First-principles data

| Crystal | Symmetry | Functional | Mean density of states in a window of roughly ±0.4 eV centred on E$_{F}$ [states/eV per atom] |
|---|---|---|---|
| ordered ReS0.75Se0.75Te0.5 | Pm | LDA | 0.303 |